DFT results

We ran HSE06 on CsYMgF6 [F-43m] and found that its calculated energy gap is 9.40 eV.

When As$_{4}$O$_{4}$Cl$_{12}$ [P$\bar{1}$, no. 2] is calculated with r²SCAN+D4, the calculated energy gap is 2.04 eV.